{"formula": "thermally activated (plasma-free) ALD of RuAl on RuAl(100) with Al termination, exposures in the order RuH2(PF3)4, Al(CH3)2Cl, H2", "case": "doses: 10 Pa for 2 s then 100 Pa for 10 s then 100 Pa for 10 s, with 5 s purges", "xc": "a mean-field microkinetic model on RPBE//rev-vdW-DF2 (worse than guessing on published processes)", "remark": "this model missed its lab check; growth from the precursor alone may be false; no growth of RuAl, with solid C favoured; that may be false, as this functional puts deposition too far uphill; not yet steady", "net Al growth per cycle (200 °C) [atoms/nm²]": 0.015, "net Ru growth per cycle (200 °C) [atoms/nm²]": 0.00}
{"formula": "rutile (TiO2)", "case": "missing Ti atom (VTi), charge -4, atom: Ti with 6 O at 1.81 to 2.10 Å, 2.8 Å from the defect", "xc": "HSE06 ΔSCF on r2SCAN geometries", "remark": "such values missed their lab check, which had only other elements", "core-level Ti 2p binding-energy shift (relative to the perfect crystal) [eV]": -0.60}
{"formula": "C-substituted TaSi2(10-12) (Si-terminated, one Si → C, site depth 1.9 Å)", "case": "C shifts off the site during geometry optimization", "xc": "rev-vdW-DF2", "height of C above the clean surface's top atoms [Å]": -0.76, "displacement of C from the lattice site [Å]": 1.17, "distance from C to the nearest Si [Å]": 1.95, "distance from C to the nearest Ta [Å]": 2.19, "Bader charge of C [e]": -1.84, "largest displacement of a host atom [Å]": 0.14}
{"formula": "individual Nb atom on a free-standing 1H-WS2 membrane with a defect cut from its upper face by removing one W and three S atoms bonded to it", "xc": "HSE06+rVV10 on r2SCAN+rVV10 geometries", "remark": "not checked against measurements; leaving the opening costs more", "barrier to pass through the sheet from where it lands (from above) [eV]": 0.08, "barrier to pass through the sheet from where it lands (from below) [eV]": 0.80}
{"formula": "dissociation of rearranged PbOCl⁺ into PbCl and O⁺ in the gas phase", "xc": "ωB97M-V//ωB97X-D3(BJ)", "remark": "not checked against measurements", "dissociation energy at 0 K [eV]": 8.08}
{"formula": "w-Ga0.67Sc0.33N(0001) capacitor (Pt(111) electrodes, shorted, V = 0)", "case": "sharp-interface monodomain model, 8 cation planes, ordered supercell with zigzag minority-cation chains, Pt (fcc, Fm-3m) strained to the film's in-plane cell", "xc": "r2SCAN+rVV10", "remark": "this method missed its lab check; includes any change in the interface's bonding", "change in the electron barrier on polarization switching (pointing away from the electrode minus toward it) [eV]": -0.27, "change in the electron barrier on polarization switching (pointing away from the electrode minus toward it, scaled to a thick film) [eV]": -0.27, "effective screening length [Å]": -0.010}
{"formula": "tetragonal (P42/nmc) HfO2 with Ba on 6.25% of the cation sites and compensating vacancies on 3.12% of the O sites", "case": "clamped to the polar phase's (001) plane at 0% biaxial strain, in its own lowest orientation, one quasi-random Hf30Ba2O62 cell", "xc": "r2SCAN+rVV10", "remark": "not checked against measurements; the tetragonal cell is distorted, and is tetragonal only on average", "mean optical permittivity": 4.66}
{"formula": "amorphous WO3 with 4.1 OH per nm² (a model of tungsten's native oxide)", "case": "reaction Ru(dmbd)(CO)3 → Ru(dmbd)(CO)2* + CO (Ru(dmbd)(CO)3 = tricarbonyl(2,3-dimethylbutadiene)ruthenium), 1.46 nm² cell", "xc": "r2SCAN+rVV10", "remark": "this method missed its lab check on barriers; a lower path may exist; one patch of a glass that a learned potential made", "activation barrier (from the adsorbed state) [eV]": 1.60, "transition-state energy (relative to the separated reactants) [eV]": 0.76}
{"formula": "unsupported (010) nanosheet comprising 6 cationic layers of orthorhombic Pca21-HfO2", "case": "bare 1×2 slab, polar axis along c", "xc": "r2SCAN+rVV10", "remark": "not checked against measurements", "mean bond length of O bound to 2 cations (at the surface) [Å]": 1.98, "mean Bader charge of O bound to 2 cations (at the surface) [e]": -1.23, "mean bond length of O bound to 4 cations (at the surface) [Å]": 2.21, "mean Bader charge of O bound to 4 cations (at the surface) [e]": -1.36}
{"formula": "alpha-Al2O3", "sg": "R-3c", "case": "substitutional Pt impurity at the Al site (PtAl), q = +1, defect density 1×10²⁰ cm⁻³, without phonon-carrier scattering, orientational average", "xc": "PBEsol (partly with r2SCAN force constants) + T-matrix and Boltzmann transport", "remark": "the same calculation in r2SCAN missed its lab check on dopants that give free carriers; the defect's scattering is probably a little low", "lattice thermal conductivity at 200 K [W/(m K)]": 36.1, "lattice thermal conductivity at 400 K [W/(m K)]": 18.5, "lattice thermal conductivity at 600 K [W/(m K)]": 13.0}
{"formula": "CN adlayer on the Si-terminated WSi2(112) surface (tetragonal phase)", "case": "simulation cell of 1.24 nm² in the surface plane", "xc": "r2SCAN+rVV10//rev-vdW-DF2", "remark": "not checked against measurements; the surface itself rearranges", "mean formation energy per adsorbate (4.8 per nm², against CH4(g), NH3(g) and H2(g)) [eV]": 2.72, "mean formation energy per adsorbate (9.6 per nm², against CH4(g), NH3(g) and H2(g)) [eV]": 3.01}
{"formula": "the gas-phase ion-pair formation e⁻ + BMe2(SMe) → BMe2⁺ + SMe⁻ + e⁻", "xc": "CCSD(T)//ωB97X-D3(BJ)", "remark": "not checked against measurements", "thermochemical threshold energy at 0 K [eV]": 8.84}
{"formula": "aqueous cleavage of the Si-H bond of SiH-H on an edge of a ten-atom cage cut from silicon and capped with H, as on a (100) face (a cluster model of silicon) by F⁻", "case": "3 added explicit waters, c(etchant) = 1 mol/L, along the associative path", "xc": "PBE0-D3(BJ)/SMD//B3LYP-D4", "remark": "this method missed its lab check", "Gibbs energy of the reactant complex relative to the separated reactants (25 °C) [kJ/mol]": 31.7, "Gibbs energy of the first transition state relative to the separated reactants (Si-F forms, 25 °C) [kJ/mol]": 62.3, "Gibbs energy of the intermediate relative to the separated reactants (adduct, 25 °C) [kJ/mol]": 51.6, "Gibbs energy of the second transition state relative to the separated reactants (Si-H breaks and H transfer, 25 °C) [kJ/mol]": 113.4, "Gibbs energy of the product complex relative to the separated reactants (25 °C) [kJ/mol]": -1.3}
{"formula": "unsupported (001) nanosheet comprising 6 cationic layers of orthorhombic Pca21-ZrO2", "case": "polar axis [001], 3 H2O added to each side of the 27 Å² surface cell, positive and negative refer to the as-cut polarization", "xc": "r2SCAN+rVV10", "remark": "not checked against measurements; the film left that phase as it relaxed, and what it became depends on the search", "change from the bulk in the spacing between cation layers 1 and 2 (counted from the polarization's positive face) [%]": 9.2, "change from the bulk in the spacing between cation layers 2 and 3 (counted from the polarization's positive face) [%]": -7.1, "change from the bulk in the spacing between cation layers 3 and 4 (counted from the polarization's positive face) [%]": 10.4, "change from the bulk in the spacing between cation layers 4 and 5 (counted from the polarization's positive face) [%]": -7.0, "change from the bulk in the spacing between cation layers 5 and 6 (counted from the polarization's positive face) [%]": 9.1}
{"formula": "charge-compensated Bi-doped HfO2, space group Pbcn (No. 60), 6.25% cation-site doping, 1.56% of O sites vacant", "case": "fully relaxed, single Hf30Bi2O63 SQS", "xc": "r2SCAN+rVV10", "mean Bader charge of Bi [e]": 1.99, "mean Bader charge of Hf [e]": 2.73, "mean Bader charge of O [e]": -1.36}
{"formula": "single H trapped at an O vacancy in amorphous Ga–Zn–O with an Ga:Zn cation ratio of 5:1", "case": "total charge 0, r(Ga–H) = 1.52 Å, r(H···O) = 2.62 Å to the nearest O", "xc": "r²SCAN", "remark": "a learned potential made the glass", "Bader charge of H [e]": -0.32}
{"formula": "a-SiO2 slab with 4.1 surface OH per nm²", "case": "reaction O-[C5H13O2Si]* + HfCp2Me2 → O-Hf(C5H5)2Me* + [C5H13O2Si]Me (HfCp2Me2 = bis(cyclopentadienyl)dimethylhafnium) at a full inhibitor layer of trimethoxy(propyl)silane (bound by Si(nPr)(OMe)3 + H* → SiC5H13O2* + CH4O; 2.8 per nm²), less one molecule per cell,, lateral cell area: 1.45 nm²", "xc": "optB88-vdW//r2SCAN+rVV10", "remark": "not checked against measurements; a higher saddle may lie on the way; from a constrained structure, not a true saddle; one patch of a glass that a learned potential made; the slab has a lower form", "transition-state energy (relative to the separated reactants) [eV]": 1.37, "activation barrier (from the adsorbed state) [eV]": 2.44}
{"formula": "a-GaZnO (Ga:Zn = 1:5)", "case": "O atom (neighbours Ga at 1.85 Å (which has 4 O), Zn at 1.90 Å (4 O), Zn at 1.92 Å (3 O); 2.45 Å from the defect) at interstitial H (charge 0; as H on metal; nearest metals Zn at 1.6 Å, Zn at 1.7 Å, Zn at 2.6 Å, Zn at 2.7 Å and Ga at 3.3 Å)", "xc": "LAK on r2SCAN geometries", "remark": "a learned potential made the glass; the structure isn't a minimum in HSE06; this form is never the stable one in HSE06", "isotropic ¹⁷O hyperfine coupling [MHz]": -13.8, "principal ¹⁷O hyperfine value (smallest in size) [MHz]": -1.4, "principal ¹⁷O hyperfine value (middle in size) [MHz]": -1.7, "principal ¹⁷O hyperfine value (largest in size) [MHz]": -38.4}
{"formula": "gas-phase reaction CH3CH(CH3)CHC(CH3)CH3 → CH3C(CH3)CHC(CH3)CH3 + H", "xc": "optB88-vdW//PBE0-D3(BJ)", "remark": "not checked against measurements", "reaction enthalpy at 298 K [kJ/mol]": 337.9}
{"formula": "Al(CH3)3 adsorbate on Rh(111)", "xc": "optB88-vdW//rev-vdW-DF2", "remark": "the same calculation in rev-vdW-DF2 missed its lab check", "adsorption energy (negative if bound) [eV]": -2.16, "formation energy (against Al(s), CH4(g) and H2(g)) [eV]": -0.34}
{"formula": "GaN", "case": "Si–vacancy complex (SiGa–VGa), charge 0, spin 1, about C1 symmetry, nucleus: Si with 4 N at 1.70 to 1.80 Å, part of the defect, 5.15 Å from the atom with the most spin", "xc": "DD-PBE0 on HSE06 geometries", "remark": "the ground state is unsure; the isotropic part lacks core polarization", "isotropic ²⁹Si hyperfine coupling a [MHz]": 0.28, "axial ²⁹Si hyperfine coupling b (A∥ = a + 2b) [MHz]": -0.13}
{"formula": "low-density amorphous InGaZnO4 (5.53 g/cm³)", "case": "Zn atom (bonded to 3 O; to 4 O without the defect; 3.23 Å from the defect) at an O vacancy holding one H (charge -1; as H on metal; the missing O was bonded to 2 In and 1 Ga; nearest metals In at 1.4 Å, In at 2.1 Å, Ga at 2.7 Å, Ga at 3.2 Å and Zn at 3.2 Å)", "xc": "r²SCAN", "remark": "such values missed their lab check; a learned potential made the glass; it may ionize in a larger cell; metals trap two of the electrons, and in HSE06 such forms are almost never as stable as charge +1", "quadrupole coupling C_Q of ⁶⁷Zn [MHz]": 50.3, "field-gradient asymmetry η": 0.79}
{"formula": "the gas-phase dissociative electron attachment e⁻ + ZrMeF2 → ZrF2 + CH3⁻", "xc": "B2GP-PLYP-D3(BJ)//ωB97X-D3(BJ)", "remark": "not checked against measurements; a ground state's spin is unsure", "thermochemical threshold energy at 0 K [eV]": 3.24}
{"formula": "dissociation of an isolated SiFCl molecule into SiCl and F⁻ upon capture of a free electron", "xc": "r2SCAN-D4//ωB97X-D3(BJ)", "remark": "not checked against measurements", "thermochemical threshold energy at 0 K [eV]": 2.96}
{"formula": "rutile SnO2", "sg": "P42/mnm", "case": "interstitial H, with the pure elements as reservoirs", "xc": "HSE", "remark": "not checked against measurements", "formation energy with Fermi level in mid gap [eV]": -1.26, "most stable charge with Fermi level in mid gap [e]": 1, "formation energy with Fermi level at valence band top (charge +1) [eV]": -2.69}
{"formula": "surface decomposition of SiClI2* to SiI2* + Cl* on the Si termination of CoSi2(111)", "xc": "rev-vdW-DF2", "Cl-Si distance in the transition state (breaking bond) [Å]": 2.80, "magnitude of the transition state's imaginary frequency (rigid slab) [cm-1]": 80, "net Bader charge on the adsorbate in the transition state [e]": -0.45, "zero-point correction to the forward barrier [eV]": -0.01}
{"formula": "an antiparallel bilayer of SnSe2 on ZrSe2 in AbC BaC stacking", "case": "sites lettered from the bottom, anions in capitals, strained to a common lattice", "xc": "optB86b-vdW", "remark": "not checked against measurements", "theoretical band gap [eV]": 0.40}
{"formula": "2×1-reconstructed clean Si(001) surface at −1.5% biaxial in-plane strain", "case": "reaction SiH2Cl2(g) → SiHCl2* + H* (dissociative adsorption) at the two atoms of one dimer (bare Si and bare Si), 2.29 nm² slab cell", "xc": "transition-state theory on RPBE//r2SCAN+rVV10", "remark": "r2SCAN+rVV10 missed its lab check on barriers", "log10 of the rate of crossing the barrier in s⁻¹ (from the gas at 1 Torr, per free site, 400 °C)": -2.2, "log10 of the rate of crossing the barrier in s⁻¹ (from the gas at 1 Torr, per free site, 600 °C)": -1.4, "log10 of the rate of crossing the barrier in s⁻¹ (from the gas at 1 Torr, per free site, 800 °C)": -0.8, "log10 of the rate of crossing the barrier in s⁻¹ (from the gas at 1 Torr, per free site, 1000 °C)": -0.4}
{"formula": "unsupported (001) nanosheet comprising 6 cationic layers of t-Hf0.5Zr0.5O2 (P42/nmc)", "case": "orientation given in the axes of a 3.6 × 3.6 × 5.2 Å cell, Hf planes alternating with Zr planes, both faces clean", "xc": "r2SCAN+rVV10", "remark": "not checked against measurements; the k-mesh can miss a band edge", "ionisation energy (mean of both faces) [eV]": 7.61, "electron affinity (mean of both faces) [eV]": 3.54, "theoretical band gap (counting any surface states) [eV]": 4.07}
{"formula": "fragmentation of gaseous Zr(NH2)2 into Zr(NH2) and NH2⁻ upon electron capture", "xc": "PBE0-D3(BJ)//ωB97X-D3(BJ)", "remark": "not checked against measurements; a ground state's spin is unsure", "thermochemical threshold energy at 0 K [eV]": 3.78}
{"formula": "the reaction CN* → C* + N* on Ni/Si-terminated NiSi(010) (axes b < a < c)", "xc": "optB88-vdW//rev-vdW-DF2", "remark": "not checked against measurements", "reaction energy (each species adsorbed separately) [eV]": -0.47}
{"formula": "4H-SiC", "sg": "P63mc", "case": "Pb on C's site, on the 2b site with 4 Si neighbours at a mean 1.88 Å, in the growth that favours it most, with chemical potentials relative to the elements of 0 eV for Pb and -0.59 eV for C", "xc": "r2SCAN with HSE06 band edges", "remark": "not converged with the cell's size; the defect may not keep this charge in a larger cell; an unsure finite-size correction; not checked against measurements", "formation energy with Fermi level at valence band top (charge +5) [eV]": 7.45, "formation energy with Fermi level at valence band top (charge +4) [eV]": 6.87}